First-principles data

We ran binary-encounter-Bethe (BEB) theory on Hartree-Fock orbitals with an ωB97M-V threshold on gaseous SBr2 (name: sulfur dibromide) (remark: not checked against measurements) and found that its maximum total electron-impact ionization cross section is 11.2 Å² and its E(σ_max) for electron-impact ionization is 62 eV.

We ran binary-encounter-Bethe (BEB) theory on Hartree-Fock orbitals with an ωB97M-V threshold on gaseous Si(OtBu)2 (name: bis(tert-butoxo)silicon) (remark: not checked against measurements) and found that its maximum total electron-impact ionization cross section is 26.2 Å² and its E(σ_max) for electron-impact ionization is 78 eV.

When gaseous Bi(NH2) (name: amidobismuth) is calculated with binary-encounter-Bethe (BEB) theory on Hartree-Fock orbitals with an ωB97M-V threshold (remark: not checked against measurements), the maximum total electron-impact ionization cross section is 7.77 Å² and the E(σ_max) for electron-impact ionization is 56 eV.

We ran binary-encounter-Bethe (BEB) theory on Hartree-Fock orbitals with an ωB97M-V threshold on gaseous GaH2(NMe3) (name: dihydrido(trimethylamine)gallium) (remark: not checked against measurements) and found that its maximum total electron-impact ionization cross section is 14.3 Å² and its E(σ_max) for electron-impact ionization is 72 eV.

When gaseous Ba(OH)2 (name: dihydroxobarium) is calculated with binary-encounter-Bethe (BEB) theory on Hartree-Fock orbitals with an ωB97M-V threshold (remark: not checked against measurements; too low, as an outer core shell is left out), the maximum total electron-impact ionization cross section is 8.21 Å² and the E(σ_max) for electron-impact ionization is 74 eV.

We ran binary-encounter-Bethe (BEB) theory on Hartree-Fock orbitals with an ωB97M-V threshold on gaseous GeMe(OMe) (name: methoxo(methyl)germanium) (remark: not checked against measurements) and found that its maximum total electron-impact ionization cross section is 10.8 Å² and its E(σ_max) for electron-impact ionization is 72 eV.

We ran binary-encounter-Bethe (BEB) theory on Hartree-Fock orbitals with an ωB97M-V threshold on gaseous Te(SH) (name: (sulfanyl)tellurium) (remark: not checked against measurements) and found that its maximum total electron-impact ionization cross section is 9.40 Å² and its E(σ_max) for electron-impact ionization is 54 eV.

When gaseous InH(NH2)2 (name: diamidohydridoindium) is calculated with binary-encounter-Bethe (BEB) theory on Hartree-Fock orbitals with an ωB97M-V threshold (remark: not checked against measurements), the maximum total electron-impact ionization cross section is 9.68 Å² and the E(σ_max) for electron-impact ionization is 79 eV.